Relaxed structures from a DFT study of interstitial Be at the B core of the 30° Shockley partial in BAs (F-43m)

They can include metastable forms and reference structures, such as a clean host or a free molecule. Learned potentials proposed many of the starting structures, and made any amorphous part.

The defect in the dipole's cell (As288B288Be, charge +2), relaxed in r2SCAN:
577
Lattice="18.0959 -16.6167 0.8433 17.1672 16.6167 -0.6945 0 0 13.5337" pbc="T T T"
As 10.556 7.944 -0.268
B 12.53 8.631 -0.168
B 24.257 8.635 -0.212
B 14.576 3.105 -0.058
As 14.526 5.177 -0.114
As 20.394 5.18 -0.094
B 16.482 5.866 -0.092
B 22.333 5.877 -0.14
As 16.465 7.937 -0.104
As 22.317 7.938 -0.147
B 18.42 8.625 -0.1
As 12.554 10.714 -0.147
As 18.427 10.696 -0.076
B 14.528 11.398 -0.083
B 20.378 11.382 -0.096
As 18.503 2.415 -0.022
B 20.437 3.113 -0.05
As 14.582 13.473 -0.014
As 20.404 13.453 -0.04
B 16.555 14.171 0.009
As 16.658 -0.352 0.086
B 12.799 0.332 0.076
B 18.587 0.344 0.064
As 10.905 -0.388 0.151
B 10.939 -2.473 0.255
As 24.699 -5.861 0.374
B 9.052 -5.304 0.401
As 9.053 -3.284 0.397
As 26.637 -3.061 0.352
As 7.09 -5.938 0.499
B 26.685 -5.174 0.477
B 5.178 -2.475 0.608
As 5.229 -0.373 0.742
B 28.732 -2.374 0.81
B 3.346 0.352 0.828
As 34.782 -0.352 0.973
B 32.866 0.362 1.021
As 3.55 2.435 1.008
B 5.554 3.11 1.083
As 28.967 -0.241 1.153
As 5.596 5.189 1.156
B 29.122 3.174 1.296
As 29.138 5.232 1.322
B 7.582 5.851 1.319
B 25.251 5.908 1.442
B 9.568 8.648 1.39
As 9.649 2.363 1.498
As 27.186 2.515 1.486
As 11.565 5.168 1.495
As 23.318 5.198 1.539
As 13.519 7.943 1.541
As 25.24 7.958 1.45
As 21.426 2.426 1.643
B 11.608 3.089 1.564
B 23.351 3.13 1.579
As 17.467 5.176 1.609
B 13.529 5.864 1.558
B 19.414 5.866 1.598
As 19.395 7.933 1.587
B 15.484 8.629 1.584
B 21.342 8.621 1.557
As 15.499 10.704 1.61
As 21.342 10.683 1.576
B 17.461 11.394 1.627
As 8.095 -0.566 1.746
As 25.3 -0.238 1.723
B 21.523 0.356 1.725
As 15.572 2.413 1.66
B 17.516 3.106 1.658
As 17.503 13.468 1.69
B 19.46 14.163 1.679
B 17.758 -13.47 1.845
As 13.746 -0.362 1.802
As 19.591 -0.347 1.758
B 9.905 0.312 1.809
B 15.675 0.342 1.769
As 15.801 -14.165 1.854
As 17.802 -11.399 1.906
B 19.764 -10.711 1.924
As 19.779 -8.636 1.948
B 15.866 -7.946 1.945
As 15.848 -5.877 1.933
B 17.795 -5.184 1.921
As 11.913 -3.145 1.949
As 17.746 -3.114 1.871
B 13.837 -2.433 1.885
B 19.69 -2.418 1.867
B 13.917 -10.702 1.958
As 13.919 -8.637 1.976
B 21.745 -7.951 1.99
As 21.729 -5.873 1.972
B 11.945 -5.212 1.99
B 23.697 -5.18 2.033
As 23.614 -3.102 1.957
B 25.535 -2.365 1.967
Be 27.233 -1.467 2.012
As 25.695 -8.666 2.138
B 10.023 -7.982 2.077
As 10.015 -5.932 2.085
B 8.07 -2.572 2.079
As 27.689 -5.869 2.208
B 6.119 -5.256 2.214
B 27.158 0.542 2.202
As 6.13 -3.203 2.251
B 29.673 -5.208 2.379
B 6.348 0.315 2.411
As 29.745 -3.131 2.477
B 31.736 -2.432 2.533
As 2.389 -0.36 2.503
B 0.472 0.354 2.552
As 31.929 -0.347 2.706
B 30.059 0.379 2.818
As 6.557 2.384 2.768
As 30.097 2.475 2.938
B 28.169 5.919 3.036
B 8.578 3.026 3.094
B 26.208 3.274 3.14
As 8.579 5.136 3.057
As 26.21 5.286 3.128
As 10.557 7.947 3.119
B 10.555 5.849 3.151
B 22.34 5.875 3.244
As 22.32 7.937 3.235
B 12.53 8.633 3.218
B 24.265 8.624 3.171
As 12.552 10.718 3.247
As 12.618 2.401 3.304
As 24.317 2.471 3.279
B 14.571 3.103 3.328
B 20.445 3.111 3.334
As 14.524 5.175 3.27
As 20.399 5.179 3.289
B 16.48 5.865 3.292
As 16.465 7.937 3.279
B 18.42 8.626 3.283
As 18.43 10.697 3.307
B 14.526 11.4 3.305
B 20.384 11.385 3.287
As 20.419 13.458 3.34
B 18.608 0.345 3.444
B 24.344 0.382 3.421
As 18.51 2.416 3.361
As 14.577 13.475 3.384
B 16.549 14.171 3.401
As 18.708 -14.173 3.526
B 20.684 -13.476 3.55
As 16.676 -0.351 3.465
As 22.458 -0.333 3.461
B 12.74 0.332 3.481
B 14.864 -13.456 3.577
As 14.886 -11.389 3.63
As 20.736 -11.403 3.617
B 16.836 -10.703 3.609
As 16.843 -8.634 3.632
B 18.798 -7.945 3.636
As 18.78 -5.874 3.623
B 14.868 -5.19 3.625
B 20.736 -5.185 3.645
As 14.825 -3.122 3.578
As 20.682 -3.114 3.586
B 10.926 -2.46 3.643
B 16.759 -2.422 3.551
B 22.628 -2.4 3.617
As 10.808 -0.395 3.556
B 22.713 -10.724 3.679
As 11.005 -8.651 3.744
As 22.732 -8.64 3.7
B 12.945 -7.952 3.68
As 12.93 -5.89 3.67
B 24.708 -7.956 3.795
As 24.708 -5.857 3.761
B 9.027 -5.24 3.79
B 26.693 -5.163 3.843
As 9.014 -3.173 3.789
As 7.089 -5.935 3.882
As 26.727 -3.049 3.853
B 5.207 -2.479 3.989
B 27.227 0.539 4.032
As 5.344 -0.392 4.1
B 28.784 -2.376 4.157
B 3.417 0.343 4.183
As 34.761 -0.353 4.385
As 29.013 -0.303 4.446
B 32.842 0.36 4.442
As 3.563 2.429 4.383
B 5.561 3.104 4.455
As 5.6 5.187 4.535
As 27.213 2.514 4.718
B 29.135 3.194 4.652
As 29.145 5.242 4.698
B 7.584 5.852 4.7
B 9.565 8.658 4.773
As 9.622 2.354 4.888
B 11.594 3.081 4.949
As 11.559 5.163 4.88
As 23.315 5.199 4.932
B 13.526 5.861 4.942
B 25.249 5.909 4.853
As 13.518 7.94 4.925
As 25.24 7.959 4.851
B 21.34 8.619 4.939
As 25.518 -0.278 5.025
As 15.575 2.413 5.04
As 21.422 2.426 5.037
B 17.518 3.106 5.039
B 23.345 3.134 4.977
As 17.468 5.176 4.991
B 19.414 5.866 4.98
As 19.394 7.932 4.97
B 15.483 8.627 4.967
As 15.501 10.702 4.994
As 21.338 10.68 4.961
B 17.463 11.392 5.009
B 15.685 0.342 5.138
B 21.503 0.355 5.14
As 17.509 13.465 5.071
B 19.467 14.162 5.058
B 17.755 -13.469 5.236
As 13.763 -0.361 5.166
As 19.58 -0.347 5.162
B 9.797 0.299 5.246
As 15.795 -14.166 5.25
As 17.8 -11.398 5.293
B 13.92 -10.694 5.339
B 19.763 -10.709 5.309
As 19.78 -8.634 5.333
B 15.867 -7.943 5.329
As 15.849 -5.876 5.318
B 17.794 -5.184 5.306
As 11.916 -3.145 5.325
As 17.745 -3.114 5.257
As 23.671 -3.084 5.342
B 13.84 -2.433 5.263
B 19.688 -2.418 5.256
As 13.921 -8.633 5.359
B 10.023 -7.984 5.45
B 21.746 -7.947 5.375
As 10.017 -5.935 5.448
As 21.738 -5.867 5.355
B 11.947 -5.213 5.367
B 23.705 -5.167 5.416
B 25.631 -2.334 5.396
As 25.695 -8.664 5.522
B 8.043 -2.565 5.546
As 27.68 -5.855 5.601
B 6.113 -5.262 5.601
As 6.116 -3.212 5.651
B 29.663 -5.188 5.769
As 29.712 -3.104 5.873
B 31.705 -2.427 5.927
As 8.035 -0.561 5.912
As 2.42 -0.361 5.864
B 6.234 0.334 5.852
B 0.505 0.353 5.919
As 31.822 -0.337 6.119
B 29.877 0.395 6.22
As 6.531 2.396 6.162
As 30.04 2.474 6.324
As 8.574 5.139 6.443
B 28.174 5.912 6.418
B 8.568 3.032 6.481
B 26.265 3.116 6.513
As 26.242 5.201 6.506
B 10.552 5.851 6.534
As 10.555 7.949 6.501
B 22.333 5.877 6.628
As 22.316 7.938 6.619
B 12.529 8.634 6.599
B 24.257 8.634 6.553
As 12.55 10.718 6.624
B 24.5 0.39 6.744
As 12.628 2.402 6.684
As 18.503 2.415 6.745
As 24.343 2.447 6.654
B 14.576 3.106 6.709
B 20.437 3.113 6.719
As 14.526 5.178 6.653
As 20.394 5.181 6.673
B 16.481 5.866 6.675
As 16.464 7.938 6.663
B 18.419 8.625 6.667
As 18.426 10.696 6.692
B 14.526 11.399 6.685
B 20.378 11.382 6.672
As 20.404 13.453 6.728
As 22.549 -0.335 6.818
B 12.798 0.333 6.843
B 18.587 0.344 6.832
As 14.58 13.473 6.758
B 16.553 14.17 6.778
As 18.719 -14.173 6.906
B 20.692 -13.478 6.928
B 16.754 -2.422 6.935
As 10.905 -0.387 6.918
As 16.658 -0.351 6.853
B 14.833 -13.464 6.964
As 14.876 -11.394 7.015
As 20.739 -11.404 6.997
B 16.83 -10.706 6.994
As 16.842 -8.635 7.016
B 18.798 -7.945 7.02
As 18.784 -5.873 7.005
B 14.864 -5.19 7.009
B 20.74 -5.181 7.026
As 14.819 -3.121 6.963
As 20.695 -3.108 6.966
B 10.939 -2.472 7.022
B 22.648 -2.403 6.987
B 22.715 -10.727 7.06
As 10.998 -8.649 7.128
As 22.733 -8.642 7.082
B 12.942 -7.953 7.063
As 12.925 -5.889 7.054
As 24.708 -5.855 7.145
B 24.706 -7.953 7.178
B 9.052 -5.304 7.167
B 26.679 -5.132 7.238
As 9.053 -3.284 7.163
As 26.69 -3.02 7.192
As 7.091 -5.939 7.264
B 5.177 -2.476 7.376
As 5.229 -0.373 7.509
B 28.709 -2.368 7.551
B 3.347 0.352 7.596
As 34.782 -0.353 7.741
B 32.868 0.359 7.791
As 3.55 2.435 7.775
B 5.554 3.111 7.849
As 28.857 -0.291 7.926
As 5.596 5.189 7.923
B 29.115 3.191 8.063
As 29.141 5.239 8.09
B 7.581 5.853 8.086
B 25.249 5.912 8.208
As 25.239 7.96 8.216
B 9.565 8.659 8.156
As 9.648 2.364 8.265
As 27.182 2.526 8.252
B 11.607 3.091 8.33
B 23.352 3.133 8.347
As 11.564 5.17 8.261
As 23.318 5.198 8.305
B 13.528 5.867 8.325
As 13.517 7.946 8.309
B 21.342 8.621 8.323
As 21.342 10.683 8.343
As 15.572 2.413 8.427
As 21.428 2.425 8.409
B 17.515 3.106 8.424
As 17.467 5.176 8.376
B 19.414 5.867 8.365
As 19.395 7.933 8.354
B 15.482 8.63 8.351
As 15.496 10.705 8.378
B 17.459 11.394 8.395
B 19.459 14.162 8.447
As 8.095 -0.566 8.513
As 19.593 -0.347 8.524
As 25.396 -0.289 8.513
B 15.674 0.343 8.535
B 21.523 0.355 8.491
As 17.5 13.467 8.458
As 15.799 -14.168 8.623
B 17.756 -13.47 8.612
As 17.747 -3.113 8.637
B 19.691 -2.418 8.632
As 13.745 -0.361 8.569
B 9.905 0.312 8.575
As 17.801 -11.399 8.673
B 13.916 -10.695 8.725
B 19.763 -10.711 8.69
As 13.92 -8.633 8.743
As 19.779 -8.637 8.715
B 15.867 -7.943 8.712
As 15.849 -5.876 8.699
As 21.734 -5.872 8.738
B 17.795 -5.183 8.687
As 11.913 -3.144 8.716
As 23.659 -3.093 8.726
B 13.837 -2.433 8.652
B 10.023 -7.98 8.844
B 21.743 -7.95 8.757
B 11.945 -5.211 8.757
B 23.696 -5.172 8.799
B 8.07 -2.572 8.846
B 25.608 -2.351 8.777
As 25.694 -8.663 8.905
As 10.015 -5.931 8.851
B 27.166 0.574 8.933
As 27.679 -5.857 8.974
B 6.119 -5.257 8.98
As 6.131 -3.204 9.018
B 29.664 -5.193 9.146
As 29.711 -3.114 9.224
B 6.348 0.315 9.178
B 31.713 -2.436 9.298
As 2.389 -0.361 9.271
B 0.472 0.353 9.319
As 31.91 -0.352 9.464
B 30.035 0.357 9.539
As 6.557 2.384 9.534
As 30.086 2.459 9.692
As 8.579 5.136 9.823
B 28.167 5.926 9.801
B 8.578 3.027 9.86
B 26.204 3.291 9.901
As 26.207 5.293 9.896
B 10.554 5.851 9.918
As 10.554 7.949 9.883
B 24.266 8.624 9.938
As 24.321 2.466 10.038
As 14.523 5.176 10.037
B 22.339 5.877 10.009
As 16.465 7.937 10.046
As 22.32 7.938 10.002
B 12.527 8.638 9.987
As 12.545 10.725 10.009
B 24.349 0.378 10.142
As 12.618 2.401 10.071
As 18.509 2.416 10.126
B 14.571 3.103 10.095
B 20.444 3.112 10.098
As 20.399 5.18 10.055
B 16.48 5.865 10.059
B 18.42 8.626 10.05
As 18.43 10.697 10.074
B 14.521 11.4 10.073
B 20.384 11.385 10.054
As 14.564 13.475 10.145
As 20.419 13.457 10.107
As 16.676 -0.35 10.231
As 22.467 -0.333 10.217
B 12.74 0.332 10.247
B 18.607 0.346 10.208
B 16.54 14.17 10.169
As 18.708 -14.174 10.292
B 14.853 -13.459 10.34
B 20.683 -13.476 10.317
As 14.825 -3.121 10.345
As 20.684 -3.113 10.349
B 16.759 -2.421 10.316
As 10.809 -0.395 10.323
As 14.883 -11.392 10.395
As 20.735 -11.404 10.383
B 16.834 -10.704 10.376
B 22.711 -10.724 10.445
As 16.843 -8.634 10.399
B 12.945 -7.949 10.446
B 18.797 -7.945 10.402
As 12.931 -5.889 10.437
As 18.781 -5.874 10.389
B 14.869 -5.189 10.391
B 20.735 -5.184 10.408
B 10.926 -2.46 10.41
B 22.628 -2.402 10.364
As 11.004 -8.648 10.511
As 22.732 -8.641 10.465
As 24.709 -5.858 10.523
As 26.698 -3.033 10.546
B 24.706 -7.954 10.561
As 7.09 -5.935 10.65
B 9.028 -5.24 10.557
B 26.683 -5.139 10.614
As 9.015 -3.173 10.556
B 5.207 -2.48 10.756
B 27.229 0.573 10.755
B 28.728 -2.387 10.905
As 5.344 -0.393 10.867
B 3.417 0.342 10.95
As 34.757 -0.353 11.149
As 3.563 2.429 11.149
As 28.983 -0.315 11.166
B 32.838 0.358 11.193
B 5.561 3.104 11.222
As 5.6 5.186 11.301
B 29.133 3.201 11.405
As 27.214 2.518 11.475
As 29.147 5.244 11.46
B 7.583 5.85 11.467
B 9.565 8.653 11.542
As 11.559 5.163 11.646
B 25.249 5.911 11.621
As 25.24 7.96 11.622
As 9.622 2.353 11.655
B 11.595 3.08 11.716
B 23.344 3.138 11.729
As 23.315 5.202 11.696
B 13.526 5.861 11.709
B 19.414 5.866 11.746
As 13.518 7.94 11.69
As 19.394 7.932 11.737
B 15.483 8.627 11.734
B 21.34 8.619 11.706
As 21.339 10.68 11.728
As 25.518 -0.27 11.755
As 15.575 2.413 11.807
As 21.421 2.427 11.8
B 17.518 3.106 11.806
As 17.468 5.176 11.758
As 15.5 10.702 11.758
B 17.463 11.392 11.776
As 17.508 13.465 11.836
B 19.467 14.162 11.824
As 13.763 -0.361 11.933
As 19.577 -0.347 11.925
B 15.685 0.342 11.905
B 21.498 0.356 11.89
As 15.793 -14.168 12.01
B 17.753 -13.47 12.001
As 17.744 -3.114 12.022
B 13.841 -2.433 12.029
B 19.685 -2.418 12.017
B 9.797 0.299 12.013
As 17.799 -11.399 12.058
B 13.92 -10.692 12.103
B 19.762 -10.709 12.075
As 13.922 -8.632 12.125
As 19.778 -8.635 12.099
B 15.867 -7.942 12.095
B 21.745 -7.948 12.141
As 15.849 -5.876 12.084
As 21.735 -5.869 12.12
B 11.947 -5.212 12.135
B 17.794 -5.184 12.072
As 11.917 -3.145 12.092
As 23.658 -3.085 12.095
B 25.61 -2.329 12.101
B 10.023 -7.983 12.217
As 10.017 -5.934 12.216
B 23.702 -5.168 12.176
As 25.694 -8.666 12.286
B 8.044 -2.565 12.313
As 27.676 -5.862 12.353
B 6.114 -5.262 12.369
As 6.117 -3.213 12.417
B 29.654 -5.19 12.541
As 29.689 -3.102 12.613
As 2.419 -0.361 12.631
B 6.234 0.333 12.619
B 31.691 -2.429 12.695
As 8.035 -0.561 12.679
B 0.502 0.354 12.683
As 31.826 -0.34 12.876
B 29.886 0.405 12.906
As 6.531 2.396 12.929
As 30.043 2.481 13.073
B 8.568 3.031 13.248
As 8.574 5.137 13.209
B 28.175 5.908 13.183
B 26.269 3.104 13.269
As 26.244 5.197 13.277
B 10.553 5.848 13.301
B 24.476 0.402 13.448
As 24.337 2.458 13.409
As 12.628 2.402 13.45
As 22.532 -0.333 13.572
As 18.718 -14.173 13.671
B 14.837 -13.465 13.726
B 20.691 -13.478 13.694
As 14.819 -3.121 13.73
As 20.685 -3.109 13.73
B 16.754 -2.422 13.702
B 22.635 -2.401 13.738
As 14.876 -11.394 13.779
As 20.739 -11.405 13.763
B 16.831 -10.707 13.76
B 22.715 -10.728 13.826
As 16.842 -8.635 13.782
As 22.732 -8.643 13.848
B 12.942 -7.954 13.83
B 18.797 -7.946 13.786
As 12.925 -5.89 13.821
As 18.782 -5.874 13.772
B 14.864 -5.19 13.776
B 20.738 -5.182 13.791
As 10.998 -8.651 13.895
B 24.707 -7.96 13.945
